PET-MAD corrected by r2SCAN, by classical dynamics gives hexagonal NaCu5S3 [P6322, no. 182] (element: Cu, temperature: 600, vacancies: 0) an activation energy for Cu diffusion in the perfect crystal from MD with a DFT-corrected potential of 0.99 eV.
PET-MAD corrected by r2SCAN, by classical dynamics gives monoclinic Cu2Se (copper(I) selenide) [C2/c, no. 15] (element: Cu, temperature: 600, vacancies: 0) an activation energy for Cu diffusion in the perfect crystal from MD with a DFT-corrected potential of 0.22 eV.
PET-OMat corrected by r2SCAN, by classical dynamics gives Sr3Cu3Mn2O4S3 [P2] (element: Cu, temperature: 600, vacancies: 0) (remark: from a line fitted to a curved Arrhenius plot) an activation energy for Cu diffusion in the perfect crystal from MD with a DFT-corrected potential of 0.19 eV.
PET-MAD corrected by r2SCAN, by classical dynamics gives trigonal Cu7Se4 [P-3m1, no. 164] (remark: from a line fitted to a curved Arrhenius plot) an activation energy for Cu diffusion in the perfect crystal from MD with a DFT-corrected potential of 0.33 eV.